First-principles data

hydroxylated (111) surface of bixbyite-type In₂O₃ with a bridging OH coverage of 3.4 nm⁻², surface In atom (bonded to 5 O, and to O of the adsorbate; 1.2 Å below the adsorbate-free surface's top heavy atom; In-O 2.09 to 2.48 Å, In-adsorbate O 2.12 Å) beside intact adsorbed HCOOH, adsorbate coverage of 0.56 per nm² by HSE06 ΔSCF on r²SCAN+rVV10 geometries (remark: its calibration, in a metal, may not carry over; at best metastable, as a reacted form is lower) => In 3d5/2 binding energy (referenced to the vacuum level of the adsorbate-free surface, calibrated to one measured line) 448.79 eV
bare InP(110), surface In atom (bonded to 3 P, and to O of the adsorbate; 2.6 Å below the adsorbate-free surface's top heavy atom) beside reacted RuO4 (split into O3Ru (on In and P) and O (on In and P)), coverage 0.68 per nm² by HSE06 ΔSCF on r²SCAN+rVV10 geometries (remark: its lab check passed, but had no case like this; its calibration, in a metal, may not carry over; other products may be lower) => In 3d5/2 binding energy (referenced to the vacuum level of the adsorbate-free surface, calibrated to one measured line) 449.43 eV